compound	case	theory	remark	binding energy of occupied level 17 (counted from the highest, with levels of like energy grouped) [eV]	binding energy of occupied level 18 (counted from the highest, with levels of like energy grouped) [eV]	binding energy of occupied level 19 (counted from the highest, with levels of like energy grouped) [eV]	binding energy of occupied level 20 (counted from the highest, with levels of like energy grouped) [eV]	binding energy of occupied level 21 (counted from the highest, with levels of like energy grouped) [eV]	binding energy of occupied level 22 (counted from the highest, with levels of like energy grouped) [eV]
gaseous AsCl2(NEtMe)	name: dichloro(ethylmethylamino)arsine	G0W0@ωB97X-D3(BJ)//ωB97X-D3(BJ)	not checked against measurements	20.5	22.5	24.4	24.5	25.6	28.5